Calculated properties

LAK on r2SCAN geometries run on amorphous 4:1:1 indium-gallium-zinc oxide, O atom (bonded to 2 In and 1 Zn at 1.84 to 2.06 Å), defect-free, melt-quenched sample 6 (remark: such values missed their lab check; a learned potential made the glass) finished: ¹⁷O NMR quadrupolar coupling parameter C_Q = 5.02 MHz
r2SCAN-D4/SMD//B3LYP-D4 run on SiF3-SiH3 + HF2⁻ + NH4⁺ (aqueous Si–Si cleavage, Si cluster model), with 3 extra waters treated explicitly, 1 mol L⁻¹ preassembled etchant, via an associative path other than the lowest path identified (remark: this method missed its lab check) finished: Gibbs free energy barrier at 25 °C (largest rise from the reactants or any preceding minimum) = 61.2 kJ/mol
rev-vdW-DF2 run on bare Ir(111), ordered monolayer of the carboxylic acid C7H5F9O2 (R-COOH → RCOO* + ½ H2, R = 1H,1H,2H,2H-perfluorohexyl) (remark: this kind of calculation missed its lab check) finished: packing density with the lowest energy per molecule among 2.24, 2.62 and 3.14 = 3.14 molecules/nm²
RPBE//r2SCAN+rVV10 run on HCl/hydroxylated m-ZrO2(001), θ(HCl) = 5.6 nm⁻², bridging OH before adsorption 7.5 nm⁻², removal of one surface atom as ZrCl4(g), cell area 1.07 nm² (remark: not checked against measurements; a rebuilt layer, which a real surface needn't reach; an upper bound) finished: removal energy of the most easily removed site found, with surface species providing any ligands = 1.36 eV
DD-PBE0 on HSE06 geometries run on tetragonal SrTiO3 [I4/mcm], Ag on Ti's site, charge -2, spin 1/2, about Ci symmetry, nucleus: Sr with 12 O at 2.54 to 3.13 Å, 3.41 Å from the atom with the most spin, mean of 4 alike (remark: some of the distortion may be the host's own; the isotropic part lacks core polarization) finished: strontium-87 Fermi-contact hyperfine coupling = 0.51 MHz, b(⁸⁷Sr) (hyperfine convention A∥ = a + 2b) = -0.03 MHz
GGA-PBEsol run on 6-atom niobium nucleus on the clean distorted cubic TaN(100) surface, most stable structure located, not reacted with the substrate (remark: the same calculation in r2SCAN+rVV10 missed its lab check; rests on an intact structure that is metastable against reacting with the surface; the program warned about an electronic state; a soft, vacancy-free slab, unlike the real crystal) finished: mean adsorption energy per atom relative to free atoms (positive = exothermic) = 6.73 eV
r²SCAN run on V_In near the interface of coherently strained In0.5Ga0.5As on InP(001), 5.1 Å into the In0.5Ga0.5As from interface 1, site bonded to 4 As (remark: one site in one model; one charge is only metastable; the defect moves or rebonds away from this site; the same calculation in HSE06 missed its lab check) finished: (0/-1) charge transition level above the VBM of In0.5Ga0.5As = -0.03 eV
HSE06 on r2SCAN geometries run on amorphous In-Ga-O with In:Ga = 1:2, O atom (bonded to 2 In and 1 Ga; 2.94 Å from the defect) at interstitial H (charge -1; as H on metal; nearest metals Ga at 1.7 Å, In at 2.1 Å, Ga at 2.5 Å, Ga at 3.1 Å and Ga at 3.4 Å) (remark: such values missed their lab check; a learned potential made the glass; usually not the lowest form at this charge) finished: ¹⁷O NMR quadrupolar coupling parameter C_Q = 4.23 MHz
harmonic transition-state theory on rev-vdW-DF2 run on elementary step NH3(ads) + Br(ads) → NH2(ads) + HBr(ads) on ScSi(010) (Sc/Si termination, axes c < a < b) (remark: this method missed its lab check on barriers; a lower minimum lies just before the saddle) finished: log10 k_fwd (s⁻¹ per site, unit coverages) at 200 °C = -12.8, log10 k_fwd (s⁻¹ per site, unit coverages) at 300 °C = -8.5, log10 k_fwd (s⁻¹ per site, unit coverages) at 400 °C = -5.4
DD-PBE0 on HSE06 geometries run on 4H-SiC [P63mc], Al–B complex (Al_Si–B_C), 4H polytype, charge -1, spin 1/2, on the hexagonal site of Si and the quasi-cubic site of C, about Cs symmetry, nucleus: B with 3 Si at 1.91 Å and 1 Al at 2.12 Å, part of the defect and with the most spin finished: a_iso(¹¹B) = 18.1 MHz, b(¹¹B) (A∥ = a + 2b) = 30.2 MHz, C_Q(¹¹B) = 2.20 MHz, Voronoi spin population of the atom = 0.454 electrons
GGA-PBEsol run on OH-covered monoclinic HfO2(-111) (2.3 terminal OH nm⁻², 2.3 bridging OH nm⁻²), band of the bend of OH bonded to two Hf (the 3rd highest in wavenumber of 4 such; one mode per cell) at the reacting site after the step O-H* + SiH3(NSi2H6) → O-SiH3* + disilazane, simulation cell of 1.3 nm² (remark: such values missed their lab check in r2SCAN+rVV10; the product may have lower forms) finished: harmonic frequency = 955 1/cm
r2SCAN+rVV10 run on heterobilayer of SnSSe atop PtSe2 obtained from AbC CbA stacking by shifting the upper layer 5/12 of the cell's long diagonal, Se-Sn-S from the bottom, sites lettered from the bottom, anions upper-case, strained to a shared lattice, AbC AcB at 1/3 (remark: not checked against measurements) finished: total energy minus that of the AbC AcB-stacked structure = 8.15 meV per unit cell, interlayer separation measured between the facing planes of atoms = 3.202 angstrom, electrostatic potential of the top vacuum region relative to the bottom one = -147.7 mV
RPBE run on a regular Si-Si bond near the interface of SiO2 on Si(001) (model 3), 1.6 Å into the Si from interface 1, total charge 0, reaction: Si-Si + HCl → Si-Cl + H-Si (remark: one path at one site in one model; more than one step, with one saddle converged; not checked against measurements) finished: apparent activation energy relative to the separated neutral site and gas-phase HCl = 2.67 eV
HSE run on wurtzite AlN, Ca–vacancy complex (Ca_Al–V_N), spin magnetic moments of 0 and 1 μB in charge states 0 and -1, respectively (remark: such values missed their lab check) finished: Franck–Condon relaxation energy in charge state 0 after a vertical transition from charge state -1 = 0.81 eV, HR factor, q = 0, starting at the q = -1 geometry = 15, ħΩ (charge 0, 0/-1 configuration coordinate) = 46 meV, Franck–Condon relaxation energy in charge state -1 after a vertical transition from charge state 0 = 0.80 eV, HR factor, q = -1, starting at the q = 0 geometry = 14, ħΩ (charge -1, 0/-1 configuration coordinate) = 47 meV
RPBE//rev-vdW-DF2 run on CHCNH2 on θ-CuAl2(101), Al/Cu termination (remark: the same calculation in rev-vdW-DF2 missed its lab check) finished: surface binding energy of the adsorbate, E_b (negative if bound) = -1.83 eV, formation energy E_f with respect to gaseous CH4, NH3 and H2 = 3.42 eV
transition-state theory on ωB97M-V//r2SCAN+rVV10 run on bare GaAs(110), reaction SiH4(g) → SiH3* + H* (dissociative adsorption; SiH3 goes to the As atom and H to the Ga atom) at two top atoms that face each other across a trough (bare Ga and bare As), surface supercell of 1.35 nm² (remark: r2SCAN+rVV10 missed its lab check on barriers) finished: log rate (base 10, s⁻¹ per free site) with the gas at 1 Torr as the initial state, at 400 °C = -0.5, log rate (base 10, s⁻¹ per free site) with the gas at 1 Torr as the initial state, at 550 °C = 0.0, log rate (base 10, s⁻¹ per free site) with the gas at 1 Torr as the initial state, at 700 °C = 0.3, log₁₀ of the first-order rate constant for reaction from the adsorbed state, in s⁻¹, at 400 °C = 6.2, log₁₀ of the first-order rate constant for reaction from the adsorbed state, in s⁻¹, at 550 °C = 7.1, log₁₀ of the first-order rate constant for reaction from the adsorbed state, in s⁻¹, at 700 °C = 7.7